| compound | space group | system | method | remark | result |
|---|---|---|---|---|---|
| rhombohedral NiAg2Cu4 intermetallic | R3m | (11-20) surface plane, 5.3 Å film | HSEsol | doubtful: it includes the strain energy of another functional's geometry | surface formation energy 1.2 J/m² |
| Sr2Ni2SbAsN | P1 | - | HSE06 hybrid DFT | - | calculated bandgap energy 0.0 eV |
| monoclinic MnZn11Ga intermetallic | Cm | - | GGA-PBEsol | - | electronic density of states near the Fermi level (within about 0.4 eV) 0.352 states/eV per atom; spin polarization near the Fermi level -22.94 %; largest on-site spin moment 1.979 μB |
| rhombohedral InGa3Al3N7 (indium gallium aluminum nitride) | R3m | neutral gallium vacancy defect (VGa) (site 2 of 3), 42-atom cell | r²SCAN50 | doubtful | calculated width of the largest electronic gap close to E_F 2.585 eV |